Computed values

According to r2SCAN+rVV10, a short-circuited TiN(111)/Hf0.5Zr0.5O2(001)/TiN(111) capacitor with a polar Pca2_1 film and N-terminated electrodes (film: 8 cation layers of ordered alloy, electrodes: rock-salt TiN strained to film, model: abrupt and single-domain, P reference: cubic fluorite, top interface: 1/2 H added per outermost cation, P direction: toward top) (remark: not checked against measurements; an electrode reconstructed) has a ratio of the out-of-plane polarization in the middle of the film to that of the bulk of 121 %.

At the HSE06 level, an As dangling bond (backed by two Ga) with Se in place of the As near the interface of Al2O3 on As-terminated GaAs(001) (0.7 Å into the GaAs from interface 1, the upper As-terminated (001) face of GaAs against Al2O3) (remark: one site in one model) shows a total spin magnetization in charge state +2 of 0.00 μ_B, a closest-neighbor bond length of the Se atom, to As, charge state +2 of 2.481 Å and a q_IAO(Se), charge state +2 of -0.08 e.

According to HSE06, the B_Al–B_Al pair in wurtzite AlN (charge +1, spin 1/2, about C1 symmetry, nucleus: N with 1 B at 1.60 Å and 2 Al at 1.94 to 1.96 Å, with the most spin) has a smallest-magnitude principal value of the ¹⁴N hyperfine tensor of -9.55 MHz, an intermediate-magnitude principal value of the ¹⁴N hyperfine tensor of -9.85 MHz, a largest-magnitude principal component of the nitrogen-14 hyperfine interaction of 103 MHz and a core-polarization correction to the ¹⁴N Fermi-contact hyperfine coupling of -37.7 MHz.

According to r2SCAN, an O atom (bonded to 2 In, 1 Ga and 1 Zn; 3.11 Å from the defect) at an O vacancy holding two H (charge 0; as two H on metals; the missing O was bonded to 3 In and 1 Ga; nearest metals Ga at 1.8 Å, In at 2.3 Å, In at 2.4 Å, In at 2.5 Å and In at 3.6 Å) in amorphous In-Ga-Zn oxide (In:Ga:Zn = 10:1:1) (remark: not checked against measurements; a learned potential made the glass; includes a lasting rearrangement of the glass; with the core hole its sign may differ) has an O 1s binding energy shift in the initial-state approximation, relative to the O mean in the pristine film of 0.59 eV and an initial-state O 1s core-level shift (CLS) from the same atom's binding energy in the pristine structure of -0.39 eV.

According to rev-vdW-DF2 on r2SCAN+rVV10 geometries, one Cs atom on a free-standing GaSe monolayer missing one Se atom from its upper face (remark: not checked against measurements; may not be converged) has an energy barrier for penetration through the sheet from above, measured from the landing site of 4.49 eV and an activation energy for passing through the sheet from below, starting from the landing site of 4.43 eV.

According to PBEsol, the band of the symmetric Mo-O stretch of O bonded to Mo (one mode per cell) at the reacting site after the step O-H* + MoO2Cl2 → O-MoO2Cl* + HCl on TiN(111), with a full layer of O in the places of the next N, and H on one O in three (0.9 nm² cell) (remark: an idealized termination; the product may have lower forms) has a mean bond distance of the stretching bonds of 1.710 Å.

According to ωB97M-V//ωB97X-D3(BJ), the gas-phase dissociative ionization e⁻ + NbF4(OtBu) → NbF3(OtBu)⁺ + F + 2 e⁻ (remark: not checked against measurements) has a thermodynamic threshold energy at 0 K of 12.16 eV.

According to RPBE on rescaled PBEsol geometries, the platinum impurity atom on the (100) facet of Cu (Fm-3m) (surface: vicinal (9 -1 1) (no reconstruction), step-edge direction: [011], terrace width: 11.4 Å, coverage: 1 Pt per 7.6 Å of step, reference: Pt substituted for top-layer Cu at mid-terrace) (remark: not checked against measurements) has a relative energy of the solute on a step-edge Cu lattice site of 0.00 eV, an E_site (solute replacing top-layer Cu at the step foot) of -0.21 eV, a site energy of the solute adsorbed at the step, with a bulk reservoir for the extra copper atom of 0.48 eV and an E_site (solute adatom on the terrace, μ_Cu = E_bulk per atom) of 0.88 eV.

At the RPBE level, Re diffusion along the Σ11 (113)[1-10] symmetric tilt grain boundary in fcc Ir (remark: the same calculation in r2SCAN missed its lab check; not relaxed in its magnetic state) shows a ΔE for moving the solute from its most stable bulk Ir site to the segregation site (negative = downhill) of -0.05 eV.

According to r2SCAN on HSE06 geometries, Ti on Hf's site in HfSiO4 (I41/amd) (charge -1, spin 1/2, about D2d symmetry, nucleus: O with 1 Si at 1.63 Å and 2 Hf at 2.11 to 2.25 Å, 4.35 Å from the atom with the most spin, mean of 8 alike) (remark: in a test radical the isotropic part was over 25% off the all-electron value) has a ¹⁷O A_iso of -0.47 MHz and a ¹⁷O dipolar hyperfine coupling T (A∥ = a_iso + 2T) of -0.16 MHz.

At the PBEsol ΔSCF on r2SCAN+rVV10 geometries level, a surface Hf atom (bonded to 5 O and N, and to N of the adsorbate; 1.2 Å below the adsorbate-free surface's top heavy atom) beside reacted Sn(NMe2)4 (turned into C8H25N4Sn (with H from the slab, on Hf and N)) on aminated m-HfO2(001) with 3.8 bridging NH2/nm² and 3.8 bridging OH/nm² (surface concentration Γ = 0.95 nm⁻²) (remark: its lab check passed, but had no case like this; the surface is metastable, as it has a lower form; other products may be lower; less sure for a transition metal in a compound) shows a XPS chemical shift of Hf 4f7/2 from the substrate component of -0.08 eV.

At the PBEsol level, tetragonal (P42/nmc) Hf0.25Zr0.75O2 with Ba on 3.12% of the cation sites and compensating vacancies on 1.56% of the O sites (stress-free, one quasi-random Zr24Hf7BaO63 cell) (remark: not checked against measurements) shows a shortest pseudocubic lattice parameter of 5.096 Å, an intermediate pseudocubic lattice parameter of 5.102 Å and a longest edge of the pseudocubic cell of 5.172 Å.

At the r2SCAN with half a core hole level, an O atom (neighbours Ga at 1.87 Å (which has 4 O), Zn at 1.89 Å (4 O), Zn at 2.02 Å (4 O)) in a-Ga-Zn-O (cation ratio Ga:Zn = 1:2) (defect-free cell from quench 4, reconstructed into a lower-energy geometry, 1 eV spectral smearing, energy scale anchored to the experimental peak of ZnO) (remark: such values missed their lab check; a learned potential made the glass) shows a X-ray absorption onset E_onset at the O K edge (0.25 Mb criterion) of 531.91 eV, an O K-edge XAS centroid (528–548 eV) of 538.69 eV, an energy of the 1st of 4 peaks in the oxygen K-edge X-ray absorption spectrum of 534.4 eV, an O K-edge absorption peak energy (2nd of 4 peaks) of 536.6 eV, an energy of the 3rd of 4 absorption maxima at the oxygen K edge of 539.8 eV and an O K-edge XAS peak position (4th of 4 peaks) of 543.4 eV.

According to r2SCAN, monoclinic (P21/c) Hf0.25Zr0.75O2 with Mg on 3.12% of the cation sites and compensating vacancies on 1.56% of the O sites (stress-free, one quasi-random Zr24Hf7MgO63 cell) (remark: not checked against measurements) has a shortest pseudocubic lattice parameter of 5.149 Å, an intermediate pseudocubic lattice parameter of 5.205 Å and a longest edge of the pseudocubic cell of 5.319 Å.

According to PBE0-D3(BJ) on r2SCAN+rVV10 geometries, one He atom in amorphous GeO2 (at one cell's lowest site, centred 3.09 Å from the nearest atom of the undisturbed glass, closest contact He to O 3.08 Å) (remark: not checked against measurements; a learned potential made the glass) has a solution energy (relative to the free gas, negative if bound) of -0.04 eV.

According to r2SCAN on r2SCAN+rVV10 geometries, a free-standing (111) film of 6 cation layers cut from monoclinic (P21/c) HfO2 (bare, doped with 2 Al for Hf and 1 O vacancy per 49 Å² cell, dopants in the outermost cation layer) (remark: the same calculation in r2SCAN+rVV10 missed its lab check) has an energy of segregation from the centre of the film (negative if exothermic) of -0.965 eV per Al.